First-principles data

formula	symmetry	system	functional	remark	result	experiment
tetragonal Ag<sub>2</sub>CuTiS<sub>4</sub>	I-42m	chromium atom occupying a titanium lattice site, site fraction 1/4	HSE06	-	substitution energy E<sub>sub</sub> 2.87 eV	-
monoclinic LaSc<sub>3</sub>As<sub>4</sub>Te<sub>4</sub>	Pm	-	MACE-MPA-0 (machine-learned potential)	-	B<sub>0</sub> 58 GPa	-
LiNbWO6	P-421m	-	sX-LDA	-	theoretical E<sub>g</sub> 3.68 eV	-
Ba2Ag3GaSn4	P-4m2	-	r2SCAN	-	density of states within about 0.4 eV of the Fermi energy 0.387 states/eV per atom	-
CaLaNiCu	Amm2	(010) surface, 7.9 Å film	MS0	doubtful: it includes the strain energy of another functional's geometry	E<sub>surf</sub> 0.91 J/m^2	-
CsRbY2Se4	P-6m2	(11-20) surface, 4.2 Å film	HSE06	-	ionisation energy 5.57 eV	-
YbPdTl	P31m	Ga substituting for Tl, 1 in 9	r2SCAN	doubtful	density of states within about 0.4 eV of the Fermi energy 3.769 states/eV per atom	-
cubic YScAl<sub>4</sub>	F-43m	zirconium atom occupying a scandium lattice site, site fraction 1/8	r²SCAN+SOC	-	density of states within about 0.4 eV of the Fermi energy 0.492 states/eV per atom	-
tetragonal CdZnGe<sub>2</sub>As<sub>4</sub>	I-4	-	HSEsol	-	theoretical E<sub>g</sub> 0.81 eV	-
rhombohedral SrCaPI	R3m	neutral strontium vacancy, cell size N<sub>atoms</sub> = 28	LDA	-	net spin magnetisation per cell 1.995 μ_B; highest spin moment of any atom 0.167 μ_B	-
Ca<sub>4</sub>PtAu	-	slab cut parallel to the (101) plane, parent-cubic {111} orientation, thickness of about 12 Å, with replacement of the outermost calcium by yttrium	HSEsol+SOC	-	vacuum work function 2.81 eV	-
tetragonal BaFeP	P4/nmm	-	HSE06	-	theoretical E<sub>g</sub> 0.00 eV	-
orthorhombic Cs<sub>2</sub>Li<sub>2</sub>TiSe<sub>4</sub>	C222	-	HSE06	-	formation enthalpy -1.45 eV atom⁻¹	-
Sc3Cu6Ga5	C2/m	neutral Cu vacancy (next to 5 Cu, 4 Ga and 2 Sc), 28-atom cell, from the pure elements	PBEsol	-	ΔE<sub>f</sub> 1.13 eV	-
orthorhombic ordered Zr<sub>0.5</sub>Ti<sub>1.5</sub>Ge	Fmm2	-	PBEsol	doubtful: it relaxed to a cell whose proportions differ from the given one's by over 8%	B<sub>0</sub> 135 GPa	-
pyrochlore lanthanum stannate	-	iron atom occupying a tin lattice site, site fraction 1/8	GW (G0W0@r²SCAN)	-	theoretical largest eigenvalue gap in the neighborhood of the Fermi level 1.997 eV; theoretical highest occupied to lowest unoccupied eigenvalue gap 1.997 eV	undoped La2Sn2O7 (pyrochlore, Fd-3m): band gap = 4.5 eV
orthorhombic Nb<sub>2</sub>SnPb<sub>3</sub>	Fdd2	-	HSE06	-	density of states within about 0.4 eV of the Fermi energy 0.435 states/eV per atom; mixing enthalpy with respect to Fddd NbSn<sub>2</sub> and Fddd NbPb<sub>2</sub> 8.484 meV/atom	-
trigonal InSiTe<sub>3</sub>	P-31m	-	rVV10	-	theoretical highest occupied to lowest unoccupied eigenvalue gap 0.096 eV	-
trigonal Ru<sub>3</sub>RhPt<sub>2</sub>	P3m1	(11-20) surface plane, 5.4 Å thick film	PET-MAD-S 1.6 (machine-learned potential)	-	E<sub>surf</sub> 2.85 J/m^2	-
tetragonal PuPd<sub>2</sub>Si<sub>2</sub>	I4/mmm	-	PBEsol	not the ground state	a 4.041 Å; c 10.17 Å; density ρ 10.26 g/cc; nearest-neighbor distance averaged over all atoms 2.522 Å; separation of the closest pair of atoms 2.313 Å	-
tetragonal Rh<sub>2</sub>NiGa<sub>3</sub>	P4/mmm	neutral rhodium-on-nickel antisite, 24-atom cell, μ<sub>i</sub> = μ<sub>i</sub>(pure element)	MS1	doubtful: it includes the strain energy of another functional's geometry	ΔE<sub>f</sub> -0.55 eV	-
monoclinic Hf<sub>4</sub>ZrTiN<sub>2</sub>	C2/m	-	r2SCAN	-	density ρ 10.83 g/cc; nearest-neighbor distance averaged over all atoms 2.170 Å; average bond length from Ti to its 2 closest atoms 2.074 Å; average bond length from Zr to its 2 closest atoms 2.248 Å	-
SrHN	Cmcm	(001) surface, 10.8 Å film	HISS	-	electron affinity (EA) 0.98 eV	-
Mg3Zr4	-	(101) film, about 9 Å thick ({771} on the underlying cubic axes)	vdW-DF3-opt2	-	density of states within about 0.2 eV of the Fermi energy 1.113 states/eV per atom	-